formula, symmetry, theory, result
Ni5RuRh6, Cmmm, r²SCAN, electric field gradient V_zz at Ru -0.61 ×10²¹ V/m²; ruthenium electric field gradient (EFG) asymmetry parameter 0.78; absolute value of the nuclear quadrupole coupling constant of ruthenium 6.82 MHz; position of the highest-frequency peak in the ruthenium NQR spectrum 1.87 MHz
MnTi5(PO4)6, P1, r2SCAN+U, electric field gradient V_zz at Mn 3.88 ×10²¹ V/m²; manganese electric field gradient (EFG) asymmetry parameter 0.05; absolute value of the nuclear quadrupole coupling constant of manganese 30.9 MHz; position of the highest-frequency peak in the manganese NQR spectrum 9.28 MHz
C4H12CuN2O4, P2_1/c, r2SCAN+rVV10, electric field gradient V_zz at N -4.14 ×10²¹ V/m²; nitrogen electric field gradient (EFG) asymmetry parameter 0.19; absolute value of the nuclear quadrupole coupling constant of nitrogen 2.04 MHz; position of the highest-frequency peak in the nitrogen NQR spectrum 1.63 MHz; electric field gradient V_zz at Cu 5.81 ×10²¹ V/m²; copper electric field gradient (EFG) asymmetry parameter 0.70
Mg2RhAg, P4/mmm, r²SCAN, electric field gradient V_zz at Ag -4.59 ×10²¹ V/m²; silver electric field gradient (EFG) asymmetry parameter 0.00
Ti2VIn, P4/mmm, r²SCAN, electric field gradient V_zz at Ti -0.92 ×10²¹ V/m²; titanium electric field gradient (EFG) asymmetry parameter 0.00; absolute value of the nuclear quadrupole coupling constant of titanium 5.52 MHz; position of the highest-frequency peak in the titanium NQR spectrum 1.18 MHz; electric field gradient V_zz at V 4.80 ×10²¹ V/m²; vanadium electric field gradient (EFG) asymmetry parameter 0.00
MnPd2Cu, P4/mmm, r²SCAN, electric field gradient V_zz at Mn -1.02 ×10²¹ V/m²; manganese electric field gradient (EFG) asymmetry parameter 0.00; absolute value of the nuclear quadrupole coupling constant of manganese 8.12 MHz; position of the highest-frequency peak in the manganese NQR spectrum 2.44 MHz; electric field gradient V_zz at Pd -4.50 ×10²¹ V/m²; palladium electric field gradient (EFG) asymmetry parameter 0.82
CdZrI6, P-31m, r2SCAN+rVV10, electric field gradient V_zz at Cd -1.24 ×10²¹ V/m²; cadmium electric field gradient (EFG) asymmetry parameter 0.00; electric field gradient V_zz at Zr 1.22 ×10²¹ V/m²; zirconium electric field gradient (EFG) asymmetry parameter 0.00; absolute value of the nuclear quadrupole coupling constant of zirconium 5.19 MHz; position of the highest-frequency peak in the zirconium NQR spectrum 1.56 MHz
Ba5MnN5, C2/m, r²SCAN, electric field gradient V_zz at Mn 5.87 ×10²¹ V/m²; manganese electric field gradient (EFG) asymmetry parameter 0.42; absolute value of the nuclear quadrupole coupling constant of manganese 46.9 MHz; position of the highest-frequency peak in the manganese NQR spectrum 13.6 MHz